Simulation summary

cubic CrGa$_{4}$ (Im$\bar{3}$m), (110) slab, top layer 2 Ga, then CrGa$_{2}$; r²SCAN; E$_{vac}$ − E$_{F}$ 3.4 eV
AgTaS3 (Cmcm), Ag on Ta's site; r2SCAN with HSE06 band edges (remark: further charges may be stable); (0/-1) CTL above the VBM 0.02 eV; (0/-1) CTL below the CBM 0.36 eV; (-1/-2) CTL above the VBM 0.09 eV; (-1/-2) CTL below the CBM 0.30 eV
V$_{1.5}$Cr$_{0.5}$O$_{3}$ (C2/c), random solid solution; r2SCAN+U; average V–O nearest-neighbor distance 2.02 Å; average Cr–O nearest-neighbor distance 2.00 Å
orthorhombic MgSiO$_{3}$ (Pbca), P substitutional on Si, site 8c at 0.05 0.73 0.66, in the growth that favours it most; r2SCAN with HSE06 band edges; formation energy with the Fermi level at midgap 0.22 eV
antifluorite Ca$_{2}$Ge, Na substitutional on Ca; r2SCAN with HSE06 band edges (remark: further charges may be stable); unpaired electron count at charge 0 1; unpaired electron count at charge -1 0.00
triclinic Bi$_{3}$TaO$_{7}$ (P$\bar{1}$), Sn substitutional on Bi, site 2i at 0.27 0.54 0.87; r2SCAN with HSE06 band edges; (+1/-1) CTL above the VBM 1.48 eV; (+1/-1) CTL below the CBM 2.24 eV
YbOs2Si2 (I4/mmm); r²SCAN; theoretical VBM–CBM gap 0.0 eV
half-Heusler HfCoSb, N substitutional on Sb; r2SCAN with HSE06 band edges (remark: further charges may be stable); (+2/-1) CTL above the VBM 0.30 eV; (+2/-1) CTL below the CBM 1.17 eV; (-1/-2) CTL above the VBM 0.85 eV; (-1/-2) CTL below the CBM 0.63 eV; (-2/-3) CTL above the VBM 0.99 eV; (-2/-3) CTL below the CBM 0.49 eV
diamond cubic Si (Fd-3m), Au on Si's site next to Se on Si's site; HSE; complex binding energy for ($\mathrm{Au_{Si}}$-$\mathrm{Se_{Si}}$)$^{+2}$ formed from $\mathrm{Au_{Si}}^{0}$ + $\mathrm{Se_{Si}}^{+2}$ (energy released on pairing) 1.10 eV; complex binding energy for ($\mathrm{Au_{Si}}$-$\mathrm{Se_{Si}}$)$^{+1}$ formed from $\mathrm{Au_{Si}}^{0}$ + $\mathrm{Se_{Si}}^{+1}$ (energy released on pairing) 1.63 eV; complex binding energy for ($\mathrm{Au_{Si}}$-$\mathrm{Se_{Si}}$)$^{0}$ formed from $\mathrm{Au_{Si}}^{-1}$ + $\mathrm{Se_{Si}}^{+1}$ (energy released on pairing) 1.78 eV; complex binding energy for ($\mathrm{Au_{Si}}$-$\mathrm{Se_{Si}}$)$^{-1}$ formed from $\mathrm{Au_{Si}}^{-1}$ + $\mathrm{Se_{Si}}^{0}$ (energy released on pairing) 1.72 eV
CaO2 (C2/c), (110) surface, ending in CaO over 2 O, from the bulk band edges; r²SCAN; E$_{vac}$ − E$_{CBM}$ 1.2 eV
monoclinic Ti$_{3}$TaO$_{8}$ (P2), (111) slab, top layer O, then O and O; r²SCAN; average surface energy of the two slab faces 1.07 J/m^2; isotropic part of the mean tensile surface stress 1.7 N/m
trigonal WSeS (P$\bar{3}$m1), (0001) slab, top layer S, then W; r2SCAN+rVV10; cleavage energy 24.2 meV/Å^2; directionally averaged tensile surface stress 0.0 N/m
monoclinic TbCuS$_{2}$ (P2$_{1}$/c), (010) slab, top layer Tb, then S, from the bulk band edges; HSE (remark: 4f levels left out); valence band maximum below the vacuum level 4.1 eV
CaSc2TiO6 (R3), F on O's site, site 9b at 0.08 0.71 0.28; r2SCAN with HSE06 band edges (remark: further charges may be stable); unpaired electron count at charge +1 0.00; unpaired electron count at charge 0 1
m-ZrO$_{2}$, complex of a Ti substitutional on Zr and a N substitutional on O; r²SCAN (remark: N_O–Ti_Zr(+5) may not be converged); (+5/+4) CTL above the VBM 0.30 eV
orthorhombic Ti$_{2}$Pd$_{3}$ (Cmcm), (001) slab, top layer Ti$_{2}$Pd$_{3}$, then Ti$_{2}$Pd$_{3}$; r²SCAN; directionally averaged tensile surface stress 1.8 N/m